Calculated properties

[DFT (r2SCAN)] MgZnSn₂O₆ (R3), neutral Zn-site vacancy, 40-atom cell, from the pure elements: energy of formation = 7.06 eV
[PET-MAD-S 1.6 (machine-learned potential)] In₄PAs₂Sb (Amm2), neutral In-site vacancy (next to 2 As and 2 P), 32-atom cell, from the pure elements: energy of formation = 3.73 eV
[PET-OMAD-S (machine-learned potential)] Hf₂Zr₂CN₃ (P6̄m2), neutral N-site vacancy (next to 6 Hf), 32-atom cell, from the pure elements: energy of formation = 4.07 eV
[DFT-PBE] Ge₃Si₅ (P3m1), neutral Ge-site vacancy (site 2 of 3), 32-atom cell, Si-rich (remark: doubtful: it includes the strain energy of another functional's geometry): energy of formation = 3.14 eV
[DFT-PBE] TaNbO5 (P21/m), neutral O vacancy (site 3 of 4), 28-atom cell, from the pure elements: energy of formation = 5.65 eV
[DFT-PBEsol] W₃MoO₁₂ (P4), neutral O-site vacancy (site 5 of 6), 32-atom cell, from the pure elements: energy of formation = 2.94 eV
[DFT-PBEsol] NaLiAu₂Ge₂ (Imm2), neutral Li antisite on the Na site, 24-atom cell, from the pure elements: energy of formation = -0.29 eV
[DFT (r2SCAN)] Sn₂Ge₃Si₃ (Pm), neutral Si self-interstitial, 32-atom cell, from the pure elements: energy of formation = 2.74 eV
[PET-OMat-S (machine-learned potential)] Al₂Se₃ (Cc), neutral He in an interstitial position, 30-atom cell, Se-rich: energy of formation = 0.50 eV
[DFT (r2SCAN)] HfZrTi₂O₈ (C222), neutral O-site vacancy (next to 2 Ti and 1 Zr), 36-atom cell, from the pure elements (remark: doubtful: it includes the strain energy of another functional's geometry): energy of formation = 5.50 eV
[DFT (r2SCAN)] pyrite-type PdAs₂, neutral Pd antisite on the As site, 24-atom cell, Pd-rich (remark: doubtful: it includes the strain energy of another functional's geometry): energy of formation = 0.88 eV
[PET-OMat-S (machine-learned potential)] GaAl₂As₃ (Imm2), neutral Li in an interstitial position, 30-atom cell, from the pure elements: energy of formation = -0.29 eV
[MACE-MPA-0 (machine-learned potential)] tetragonal PdO, neutral O self-interstitial, 32-atom cell, Pd-rich: energy of formation = 2.15 eV
[r²SCAN+D3(BJ)] chalcopyrite AgInSe₂ (I4̄2d), neutral Cu in an interstitial position, 32-atom cell, from the pure elements (remark: doubtful: it includes the strain energy of another functional's geometry): energy of formation = 1.63 eV
[MS2] Al₄N₃P (Pm), neutral Al-site vacancy (site 4 of 4), under +1.5% of biaxial strain in the (001) plane (on the ordered crystal's own axes), 32-atom cell, from the pure elements (remark: doubtful: it includes the strain energy of another functional's geometry): energy of formation = 6.54 eV
[DFT-PBE] Ta₂O₅ (Cmmm), neutral O-site vacancy (site 1 of 3), 28-atom cell, O-rich: energy of formation = 5.76 eV